DFT results

compound	space group	system	method	remark	result	experiment
ordered Hf$_{0.5}$Ti$_{0.5}$S$_2$	#164	under uniaxial strain of +1.2% in the [0001] direction	PBE+D3(BJ)	doubtful: the gap is so narrow that the bands may be inverted	m$_e$* 0.65 m_0	-
Pb2ZrTiO6	Pmm2	+1.12% shear strain between [100] and [001]	DFT-PBE	doubtful	directionally averaged hole effective mass (harmonic mean) 0.578 m_0	-
cubic diamond (carbon)	-	-	r²SCAN+rVV10	-	G$_H$ 549.9 GPa; polycrystalline Young's modulus (Hill) 1176 GPa; stiffness matrix element C11 1113 GPa; stiffness matrix element C12 125.6 GPa; stiffness matrix element C44 590.9 GPa	shear modulus = 530 GPa (diamond), Young's modulus = 1141 GPa (diamond, indenter tip), C11 = 1079.2 GPa (diamond, single crystal, isotopically enriched, 99.2% 13C, Brillouin scattering), C12 = 125 GPa (cubic, single crystal), C44 = 576 GPa (cubic, single crystal)
VNbSe$_4$	#14	ferromagnetic configuration	DFT-PBEsol	-	cell length a 6.500 angstrom; lattice parameter b 6.372 angstrom; cell length c 6.500 angstrom; mass density 6.396 g/cm^3; avg. NN distance r$_{NN}$ 2.487 angstrom; conventional unit cell angle β 117.5 degrees	-